TiWAl (Cmcm) by PBEsol -> frequency of the lowest Γ-point optical mode (negative values denote imaginary frequencies) 91.27 cm⁻¹, electron-phonon mass enhancement parameter λ 0.537, electron mean free path λ (300 K) 4.250 nm
SrZn$_2$Ag$_3$ (P6/mmm) by PBEsol -> formation enthalpy -0.22 eV atom⁻¹
BaSr$_5$Si$_2$O$_{10}$ (Fmm2) by r²SCAN+D3(BJ) -> mean clamped-ion dielectric constant 3.319, zero-frequency electronic refractive index (directional average) 1.822
Ba$_2$La$_4$S$_5$O$_3$ (Cm) by r²SCAN+D4 -> calculated band gap 2.73 eV